Calculated properties

Al adlayer on the Ir(211) surface, 1.09 nm² surface supercell by r2SCAN+rVV10//rev-vdW-DF2 (remark: not checked against measurements; lies above a mixture of thinner and denser layers in rev-vdW-DF2) → mean formation energy per adsorbate (9.1 per nm², against Al(s)) -1.92 eV, mean formation energy per adsorbate (11.9 per nm², against Al(s)) -1.69 eV, mean formation energy per adsorbate (12.8 per nm², against Al(s)) -1.56 eV
the aqueous half-reaction [RuF3(OH)2(H2O)]⁻ + e⁻ ⇌ [RuF3(OH)2(H2O)]²⁻ by r2SCAN-D4/SMD//B3LYP-D4 with 12 explicit outer waters (remark: the method's mean absolute error on like measurements is 0.30 V) → standard reduction potential vs SHE -0.20 V
a-InGaZnO4 (cooling rate 270 K/ps), Ga atom (neighbours O at 1.85, 1.89, 1.95 and 2.03 Å; H at 1.74 Å; nearest metal Ga at 2.88 Å; 1.74 Å from the defect) at an O vacancy holding two H (charge 0; as two H on metals; the missing O was bonded to 2 In and 2 Ga; nearest metals Ga at 1.8 Å, In at 2.1 Å, Ga at 2.4 Å, In at 2.5 Å and In at 3.6 Å) by HSE06 on r2SCAN geometries (remark: such values missed their lab check; a learned potential made the glass) → quadrupole coupling C_Q of ⁷¹Ga -5.9 MHz, field-gradient asymmetry η 0.78
wurtzite AlN:Ge with 6.25% cation-site substitution and 2.08% of cation sites vacant for charge compensation, σ = 0, Al44Ge3N48 SQS (one configuration), homogeneous P reversal, wurtzite → h-BN-like → inverted wurtzite by r2SCAN+rVV10 → mean travel of the anions relative to the cations 1.178 Å, effective charge of an anion over its travel -2.97 e
Zr substituting for Ga at the 180° domain wall on (21-30) in wurtzite GaN, IDB* with kinks 2.5 u.c. apart, migration step = shift of the existing kinks, q = +1, A_wall = 87 Å² per defect by LDA on r2SCAN+rVV10 geometries (remark: not checked against measurements) → barrier for the same area of wall without the defect 1.146 eV
freestanding (10-10)-oriented film of wurtzite GaN (P63mc, 6 cation layers thick), 2×1 supercell, 2 HF adsorbed on each surface per 33 Å² cell by r2SCAN+rVV10 (remark: not checked against measurements) → polar displacement in the film's middle as a share of the bulk's (along the bulk's direction) 100 %, polar displacement of the cations relative to the anions in the film's middle (in-plane magnitude) 0.640 Å, polar displacement of the cations relative to the anions in the film's middle (out-of-plane magnitude) 0.000 Å
Ga-Zn-O in the amorphous phase (Ga:Zn at. ratio 1:1), Ga atom (bonded to 5 O at 1.88 to 2.02 Å), defect-free, melt-quenched sample 2 by r²SCAN (remark: such values missed their lab check; a learned potential made the glass; the sign means little, as η is near 1) → quadrupole coupling C_Q of ⁷¹Ga 12.6 MHz, field-gradient asymmetry η 0.96
NH3 on an otherwise clean W(110) surface, molecular adsorption, coverage 0.88 nm⁻² by r2SCAN+rVV10 → shortest bond from adsorbate N to surface W 2.27 Å, largest change in N-H bond length on adsorption 0.004 Å